Computed values

The band of the C-H stretch of CH3 bonded to N (the higher in wavenumber of 2 such; 3 modes per cell) at the reacting site after the step O-H* + SiMe2(NMe2)2 → O-SiMe(NMe2)2* + CH4 on amorphous SiO2 surface carrying 4.1 × 10¹⁴ OH/cm² (supercell cross-section 1.5 nm²) was studied in r²SCAN+rVV10 (remark: one small patch, and a learned potential made the glass; the product may have lower forms), where its mean length of the stretching bonds equals 1.095 Å and its Cartesian force constant between the bond's two atoms (along the bond) equals 29.2 eV/Å².